DFT results

Compound; System; Theory; Theoretical band gap [eV]; experiment
gamma-Ni; -0.75% uniaxial strain along [111]; r2SCAN+SOC; 0.00; unstrained Ni (Fm-3m): band gap 0 eV (a metal, no gap)